Simulation summary

Sc6TeSe3S2 in C2/m
functional: r²SCAN
reflectivity (450 nm): 12 %
reflectivity (550 nm): 40 %
reflectivity (633 nm): 58 %
reflectivity (650 nm): 60 %

RbCrTeO6 in P312
functional: r²SCAN
electron effective mass in the ab plane: 32 m0

Sc-Rh-Ga compound Sc3RhGa5 in Amm2
functional: r²SCAN
reflectivity (450 nm): 51 %
reflectivity (550 nm): 52 %
reflectivity (633 nm): 53 %
reflectivity (650 nm): 53 %

magnesium cobalt boride MgCo2B2 in Fddd
functional: r²SCAN
minimum Co–B interatomic distance: 1.91 angstrom
minimum Mg–B interatomic distance: 2.61 angstrom

Pb2TeBr2 in P-3m1
functional: r²SCAN+rVV10 shifted to the HSE06 gap
real part of the refractive index at 589 nm with the electric field perpendicular to c: 3.41
index of refraction along c at a wavelength of 589 nm: 3.18

chiolite-type Na5Cr3F14
functional: r²SCAN+U shifted to the HSE06 gap
refractive index n (λ → ∞): 1.45
high-frequency dielectric constant: 2.11
n(589 nm): 1.46
double refraction at long wavelengths: 0.014
birefringence at 589 nm: 0.015
V-number: 68

gadolinium bismuth vanadium oxide GdBiV2O8 in I-4m2
functional: r²SCAN
Vzz(Gd): 5.00 ×10²¹ V/m²
ηQ(Gd): 0.00
absolute value of the nuclear quadrupole coupling constant of gadolinium: 154 MHz
highest-frequency Gd NQR line: 76.8 MHz
Vzz(Bi): 9.74 ×10²¹ V/m²
ηQ(Bi): 0.00

CaZn(CO3)2 in R-3
functional: r²SCAN
G-modulus: 41.9 GPa
Young's modulus: 111 GPa
Poisson's ratio: 0.32
theoretical density: 3.50 g cm⁻³
K: 101 GPa
universal elastic anisotropy index: 1.4
observed: density 3.45 g/cm³ (minrecordite)

strontium hafnium antimonide SrHfSb2 in R-3m
functional: r²SCAN+rVV10
ε″ (interband, 3 eV): 10
ε″ (interband, 5 eV): 8.7

MnAm2SbO7 in Imma
functional: r²SCAN+U
number of 5s electrons per antimony atom in filled states: 0.7
mean energy of the filled antimony 5s states measured from the Fermi level: -9.61 eV
number of 5p electrons per antimony atom in filled states: 1.1
mean energy of the filled antimony 5p states measured from the Fermi level: -6.48 eV
number of 2p electrons per oxygen atom in filled states: 4.9
mean energy of the filled oxygen 2p states measured from the Fermi level: -4.25 eV

platinum aluminum telluride PtAlTe4 in C2/m
functional: r²SCAN+rVV10
ε1 at 633 nm: 4.6
optical dielectric constant (imaginary part, 633 nm): 24

cesium copper vanadium sulfide Cs2CuVS4 in Fddd
functional: r²SCAN+rVV10
calculated Eg (direct): 1.72 eV